| formula | space group | case | functional | remark | energy difference ΔE with respect to the P63mc phase [meV per atom] |
|---|---|---|---|---|---|
| SnCuHf | P-62m | - | OFR2 | doubtful: it includes the strain energy of another functional's geometry | 59.27 |
| 2H-SiC | P63mc | started as wurtzite | r2SCAN-L | - | 5.10 |